DFT results

- C_As near the interface of Al2O3 on In0.5Ga0.5As(001) with As termination, 3.8 Å into the In0.5Ga0.5As from interface 1, the upper As-terminated (001) face of In0.5Ga0.5As against Al2O3: r2SCAN meta-GGA (remark: one site in one model; shallow levels aren't counted) stable charge state q for EF anywhere in the In0.5Ga0.5As band gap -1 e